When the recoil ejection of TiO from the surface of O-modified TiN(100) (N → 2 O, 5.6 per nm²), initially bare (outward-normal kick to the whole TiO group incl. shared ligands, 3 Ti-N, 2 Ti-O and 1 O-Ti bonds to the surface, Ti 1.77 Å below the highest atom, 0.71 nm² cell, 0 K, one trajectory, 13.95 eV recoil) is calculated with r2SCAN molecular dynamics, the rise of the TiO (at 75.96 fs) is 3.52 Å, the rise of the TiO (at 91.12 fs) is 4.03 Å, the rise of the TiO (at 107.36 fs) is 4.55 Å, the rise of the TiO (at 123.4 fs) is 5.02 Å, the rise of the TiO (at 142.74 fs) is 5.55 Å and the rise of the TiO (at 161.24 fs) is 6.04 Å.